Computed values

Crystal & Case & Functional & Remark & Result \\
\hline
SiH$_2$N(CH$_3$)$_2$/TiSi$_2$(021) adsorption system (C49 phase, Si outermost layer, axes ordered a < c < b) & - & r2SCAN+rVV10//rev-vdW-DF2 & the same calculation in rev-vdW-DF2 missed its lab check & energy of formation from CH$_4$(g), NH$_3$(g), SiH$_4$(g) and H$_2$(g) 0.52 eV \\
O at an interstitial site in amorphous In-Zn oxide (In:Zn = 1:2 at. ratio) & at a site where it rests at charge 0 as a peroxide ion, with O bonded to In at 2.18 Å, In at 2.23 Å, In at 2.32 Å, and O bonded to Zn at 2.02 Å, Zn at 2.05 Å, Zn at 2.27 Å, Fermi level at the conduction band minimum, against ½O2 & HISS & a learned potential made the glass; not checked against measurements, and a related check on crystals missed; one site in one model & defect formation energy, q = -2 -1.34 eV \\
H adsorbed on the Si-terminated (112) surface of tetragonal MoSi$_2$ with 7.3 preadsorbed N atoms per nm² & 1.24 nm² cell & r2SCAN+rVV10//rev-vdW-DF2 & the same calculation in rev-vdW-DF2 missed its lab check on clean surfaces; the surface itself rearranges; the layer has a lower arrangement that the search missed; may include a further rebuilding of the surface & formation energy relative to H$_2$(g) -0.62 eV; adsorption energy penalty vs. the clean surface (positive = weaker binding) 0.00 eV \\
SiH adsorbed on Ru(0001) precovered with 11.8 F per nm² & 1.02 nm² cell & RPBE//rev-vdW-DF2 & the same calculation in rev-vdW-DF2 missed its lab check on clean surfaces; an adsorbed state may be short-lived & formation energy with SiH$_4$(g) and H$_2$(g) as reference states 0.20 eV; adsorption energy penalty vs. the clean surface (positive = weaker binding) 1.42 eV \\
F-doped amorphous In-Ga-O (one F_O, In:Ga = 3:1) & at an O site originally bonded to Ga at 1.84 Å, Ga at 1.88 Å, In at 2.18 Å, Fermi level at the conduction band minimum, against ½F2 and ½O2 & DD-PBE0 & a learned potential made the glass; not checked against measurements; one site in one model & defect formation energy, q = +1 -0.16 eV; defect formation energy, q = -1 0.96 eV \\
AlHF on the mixed aluminum/nickel-terminated NiAl (110) surface & - & rev-vdW-DF2 & this method missed its lab check & reaction energy for formation from Al(s) and HF(g) -2.24 eV \\
adsorbed CHC(O)CHCO on Co(0001) & - & optB88-vdW//rev-vdW-DF2 & the same calculation in rev-vdW-DF2 missed its lab check & E$_{form}$ (ref. CH$_4$(g), H$_2$O(g), H$_2$(g)) 5.52 eV \\
F at an interstitial site in amorphous In-Ga oxide (In:Ga = 1:1 at. ratio) & at a site where it rests at charge -1 as a fluoride ion, with F bonded to Ga at 1.99 Å, In at 2.11 Å, Fermi level at the conduction band minimum, against ½F2 & HSE06 (relaxed in HSE06) & a learned potential made the glass; not checked against measurements; one site in one model & defect formation energy, q = -1 -3.00 eV \\
SiH$_3$SiH$_2$ on Ir(111) in the presence of preadsorbed acac (3.1 ligands/nm²) & 1.61 nm² cell, acac: acetylacetonate & rev-vdW-DF2 & this method missed its lab check on clean surfaces; the layer rearranges into a higher form than its reference, and a lower one may exist; the layer has a lower arrangement that the search missed; the search may have missed a lower arrangement of the layer & formation energy with SiH$_4$(g) and H$_2$(g) as reference states -1.31 eV \\
substitutional Cl at the O site in low-density amorphous InGaZnO$_4$ (ρ = 4.75 g/cm³) & at an O site originally bonded to Ga at 1.82 Å, In at 2.06 Å, In at 2.11 Å, Fermi level at the conduction band minimum, against ½Cl2 and ½O2 & HSE06 (relaxed in HSE06) & a learned potential made the glass; not checked against measurements; one site in one model; the ion has left its site, so it's more like an interstitial near a neutral vacancy & defect formation energy, q = -1 2.04 eV \\
Cl at an interstitial site in amorphous In-Zn oxide (In:Zn = 2:1 at. ratio) & at a site where it rests at charge -1 as a chloride ion, with Cl bonded to Zn at 2.61 Å, In at 2.69 Å, In at 2.91 Å, Fermi level at the conduction band minimum, against ½Cl2 & DD-PBE0 & a learned potential made the glass; not checked against measurements; one site in one model & defect formation energy, q = -1 -0.87 eV \\
CH2CH adsorbed on Si-terminated CoSi2(111) & - & rev-vdW-DF2 & this method missed its lab check & formation energy with CH$_4$(g) and H$_2$(g) as reference states 1.73 eV \\
CH$_3$NCH/γ-TiAl(110) (Al-terminated) & - & RPBE//rev-vdW-DF2 & the same calculation in rev-vdW-DF2 missed its lab check & E$_{form}$ (ref. CH$_4$(g), NH$_3$(g), H$_2$(g)) 2.94 eV \\
interstitial H2O (molecular or as 2 OH) in a-In-Ga-Zn-O with In:Ga:Zn = 3:1:1 & at a site beside a void where it rests at charge 0 as two hydroxyls, with O bonded to In at 2.15 Å, In at 2.18 Å, Zn at 2.24 Å, and O bonded to In at 2.12 Å, In at 2.29 Å, Fermi level at the conduction band minimum, against water vapour & HSE06 (relaxed in HSE06) & a learned potential made the glass; not checked against measurements, and a related check on crystals missed; without dispersion; one site in one model & defect formation energy, q = 0 -1.13 eV \\
N-doped amorphous In-Zn-O (one N_O, In:Zn = 5:1) & at an O site originally bonded to In at 2.08 Å, In at 2.13 Å, In at 2.17 Å, In at 2.27 Å, Fermi level at the conduction band minimum, against ½N2 and ½O2 & DFT (r2SCAN) & a learned potential made the glass; not checked against measurements, and a related check on crystals missed; one site in one model & defect formation energy, q = +1 5.38 eV; defect formation energy, q = -1 4.60 eV \\
Ta((CH3)3CNH)N adsorbed on N-terminated ε-TaN(10-11) & - & optB88-vdW//rev-vdW-DF2 & the same calculation in rev-vdW-DF2 missed its lab check & formation energy w.r.t. Ta(s) + CH$_4$(g) + NH$_3$(g) + H$_2$(g) -0.09 eV \\
OH adsorbed on Si-terminated tetragonal WSi2(112) & - & RPBE//rev-vdW-DF2 & the same calculation in rev-vdW-DF2 missed its lab check & formation energy with H$_2$O(g) and H$_2$(g) as reference states -1.14 eV \\
N-doped amorphous Ga-Zn-O (one N_O, Ga:Zn = 1:5) & at an O site originally bonded to Zn at 1.82 Å, Zn at 2.05 Å, Zn at 2.12 Å, Zn at 2.18 Å, Fermi level at the conduction band minimum, against ½N2 and ½O2 & HISS & a learned potential made the glass; not checked against measurements, and a related check on crystals missed; a single hole may be bound too weakly; one site in one model & defect formation energy, q = 0 4.56 eV \\
C on Si's site near the interface of nitrided SiO2 on the polar faces of 4H-SiC & 5.8 Å into the 4H-SiC from interface 1, the Si face, (0001), of 4H-SiC against nitrided SiO2, at a site bonded to 4 C, Fermi level at the VBM of 4H-SiC, against graphite and Si & DFT (r2SCAN) & one site in one model; not checked against measurements & formation energy (q = +1) 3.92 eV; formation energy (q = 0) 3.64 eV; formation energy (q = -1) 6.59 eV; formation energy (q = -2) 9.55 eV \\
BH adsorbed on Mo(110) with an O precoverage of 8.0 nm⁻² & 1.12 nm² cell & optB88-vdW//rev-vdW-DF2 & the same calculation in rev-vdW-DF2 missed its lab check on clean surfaces & formation energy with BH$_3$(g) and H$_2$(g) as reference states -1.06 eV; adsorption energy penalty vs. the clean surface (positive = weaker binding) 0.46 eV \\
F on O's site in amorphous Ga-Zn oxide (Ga:Zn = 2:1) & at an O site originally bonded to Ga at 1.84 Å, Ga at 1.86 Å, Ga at 1.87 Å, Fermi level at the conduction band minimum, against ½F2 and ½O2 & HSE06 (relaxed in HSE06) & a learned potential made the glass; not checked against measurements; one site in one model; the ion has left its site, so it's more like an interstitial near a neutral vacancy & defect formation energy, q = -1 0.71 eV \\
SiHI$_2$/PtSi(011), Si-terminated, axes b < a < c & - & optB88-vdW//rev-vdW-DF2 & the same calculation in rev-vdW-DF2 missed its lab check & E$_{form}$ (ref. HI(g), SiH$_4$(g), H$_2$(g)) -2.72 eV \\
Co(cyclo[CCHCHCHCH]) adsorbed on Al/Co-terminated CoAl(110) & - & r2SCAN+rVV10//rev-vdW-DF2 & the same calculation in rev-vdW-DF2 missed its lab check; the energy of spin polarization is rev-vdW-DF2's; the slab's lower magnetic state isn't used & formation energy, ΔE$_{form}$, using solid Co, CH$_4$ gas and H$_2$ gas as references 6.78 eV \\
PH on (010)-oriented NiSi with a mixed Ni/Si terminating layer (crystal axes chosen so that b < a < c) & - & r2SCAN+rVV10//rev-vdW-DF2 & the same calculation in rev-vdW-DF2 missed its lab check & formation energy with PH$_3$(g) and H$_2$(g) as reference states -1.64 eV \\